RhMnTlSe₃ in R3m | r2SCAN | theoretical band gap: 0.47 eV
NaLi2Bi in Fm-3m | HSEsol | theoretical band gap: 0.85 eV
PtCoFe in Imm2 | r2SCAN | theoretical band gap: 0.00 eV
Fe3Ga2Ge3 in P-4n2 | HSE06 | theoretical band gap: 0.34 eV
La₂BaS₄ in I4̄2d | DD-r2SCANH with spin-orbit coupling | theoretical band gap: 3.40 eV
YBiS3 in Pnma | HSE06+D3 | theoretical band gap: 2.42 eV
BiPbO₂Br in Cmcm | HSE06 | theoretical band gap: 2.75 eV; vs lab value: BiPbO2Br (anti-ThCr2Si2 type): band gap = 2.47 eV
LiMnMo2O8 in P1 | r2SCAN+U | theoretical band gap: 1.51 eV
ThIBr in P6₃/mmc | HSE06 | theoretical band gap: 0.00 eV
Al₂CaO₄ in Fd3̄m | r2SCANh | theoretical band gap: 5.86 eV
YBiTe3 in R3m | HSE06 | theoretical band gap: 1.29 eV
AlBiBr₆ in P1̄ | HSE06 | theoretical band gap: 3.64 eV
FeMn₂LiO₄ in I4̄ | HSE06 | theoretical band gap: 2.40 eV
HfW2O6 in P42/mnm | HSE06 | theoretical band gap: 0.32 eV
La3V2N7 in I4/mmm | PBE | theoretical band gap: 0.00 eV
Li4Sr3Ge2N6 in C2/m | HSEsol | theoretical band gap: 3.39 eV